DFT results

| Compound | Space group | Case | Functional | Remark | Result |
|---|---|---|---|---|---|
| FeCoPt2 | Pmmm | - | PBEsol | - | density of states within about 0.2 eV of the Fermi energy 1.034 states/eV per atom; average vF 2.993 10⁵ m/s; spin polarisation of the electronic states near the Fermi level -59.88 %; largest single-site spin moment (m_max) 2.934 μB |
| WGeSi | #63 | (001) face, t_film = 9.3 Å | PBE | - | density of states within about 0.2 eV of the Fermi energy 0.642 states/eV per atom |
| Al6In | #12 | - | PBEsol | - | density of states within about 0.2 eV of the Fermi energy 0.397 states/eV per atom |
| AgCo2Ta | #225 | - | PBE | doubtful | density of states within about 0.2 eV of the Fermi energy 0.407 states/eV per atom |
| CoNiSi4 | I41/amd | (110) surface, 3.8 Å film | r2SCAN | - | density of states within about 0.2 eV of the Fermi energy 0.444 states/eV per atom |
| PbSi2Ge3 | #119 | (100) face, t_film = 4.1 Å | LDA | - | density of states within about 0.2 eV of the Fermi energy 0.574 states/eV per atom |
| CaF2-type NiSi2 | - | (110) face, t_film = 11.5 Å | revPBE | - | density of states within about 0.2 eV of the Fermi energy 0.252 states/eV per atom |
| 1T-TaS2 | - | sheet, layer count 5 | LDA (VWN) | - | density of states within about 0.2 eV of the Fermi energy 0.537 states/eV per atom |
| C54 TiSi2 | #70 | - | optB86b-vdW | - | density of states within about 0.2 eV of the Fermi energy 0.358 states/eV per atom |
| D023 Al3Zr | #139 | (100) face, t_film = 4.0 Å | r2SCAN+D3(BJ) | - | density of states within about 0.2 eV of the Fermi energy 0.570 states/eV per atom |
| PtHfGe2 | #31 | - | PBE | - | density of states within about 0.2 eV of the Fermi energy 0.387 states/eV per atom |
| NbSTe | R3m | sheet, 1 layer | PBE+D3(BJ) | - | density of states within about 0.2 eV of the Fermi energy 1.130 states/eV per atom |
| CaAl2Si2 | P-3m1 | - | LDA | - | density of states within about 0.2 eV of the Fermi energy 0.144 states/eV per atom |
| PtLi | #187 | (11-20) face, t_film = 4.1 Å | PBEsol | doubtful | density of states within about 0.2 eV of the Fermi energy 0.875 states/eV per atom |
| LaRhGe3 | I4mm | (100) surface, 6.6 Å film | WC | - | density of states within about 0.2 eV of the Fermi energy 0.369 states/eV per atom |
| Ag | - | (001) film, t ≈ 10 Å, outermost Ag atoms replaced with Ni | LDA | - | density of states within about 0.2 eV of the Fermi energy 1.699 states/eV per atom; spin polarisation of the electronic states near the Fermi level -76.66 %; largest single-site spin moment (m_max) 0.555 μB |
| MoW2Si6 | #69 | (010) face, t_film = 7.9 Å | r2SCAN | - | density of states within about 0.2 eV of the Fermi energy 0.466 states/eV per atom |
| petříčekite (CuSe2) | - | (010) face, t_film = 18.7 Å | PBE | - | density of states within about 0.2 eV of the Fermi energy 0.526 states/eV per atom |
| MoNaSO | #160 | (11-20) face, t_film = 7.6 Å | PBEsol | - | density of states within about 0.2 eV of the Fermi energy 0.366 states/eV per atom |
| tetragonal VIr | - | (110) face, t_film = 7.7 Å | vdW-DF-cx | - | density of states within about 0.2 eV of the Fermi energy 1.321 states/eV per atom |
| Al2CuNi | #123 | (110) face, t_film = 8.3 Å | LDA | - | density of states within about 0.2 eV of the Fermi energy 0.371 states/eV per atom |
| CoRh | #187 | (11-20) face, t_film = 6.6 Å | PBEsol | - | density of states within about 0.2 eV of the Fermi energy 1.409 states/eV per atom; spin polarisation of the electronic states near the Fermi level -39.88 %; largest single-site spin moment (m_max) 2.043 μB |
| L11 PtCo | #166 | (11-20) face, t_film = 6.7 Å | PBEsol | - | density of states within about 0.2 eV of the Fermi energy 1.277 states/eV per atom; spin polarisation of the electronic states near the Fermi level -60.66 %; largest single-site spin moment (m_max) 1.976 μB |
| MoTaSe4 | #8 | - | rev-vdW-DF2 | - | density of states within about 0.2 eV of the Fermi energy 0.590 states/eV per atom |
| ReThB4 | #65 | (010) face, t_film = 14.3 Å | PBEsol | - | density of states within about 0.2 eV of the Fermi energy 0.359 states/eV per atom |
| Ru2YSi2 | #139 | (100) face, t_film = 6.2 Å | PBE | - | density of states within about 0.2 eV of the Fermi energy 0.673 states/eV per atom |
| lautite (CuAsS) | - | (001) face, t_film = 8.0 Å | PBE+D4 | - | density of states within about 0.2 eV of the Fermi energy 0.529 states/eV per atom |
| ordered Ni2Ge0.5Si0.5 | - | (010) film, around 10 Å in thickness, indices relative to the ordered structure's axes, outermost Ge exchanged for Ti | r2SCAN | - | density of states within about 0.2 eV of the Fermi energy 0.624 states/eV per atom |
| B2 NiAl | Pm-3m | - | r2SCAN | - | density of states within about 0.2 eV of the Fermi energy 0.414 states/eV per atom |
| CsCl-type CoTi | - | (110) face, t_film = 8.4 Å | PBE | - | density of states within about 0.2 eV of the Fermi energy 0.836 states/eV per atom; spin polarisation of the electronic states near the Fermi level 20.32 %; largest single-site spin moment (m_max) 0.634 μB |
| Au5Ag | - | (110) film, about 8 Å thick ({210} on the underlying cubic axes) | r2SCAN | - | density of states within about 0.2 eV of the Fermi energy 0.287 states/eV per atom |
| Ti | Fm-3m | (110) surface, 5.7 Å film | PBE | - | density of states within about 0.2 eV of the Fermi energy 1.853 states/eV per atom |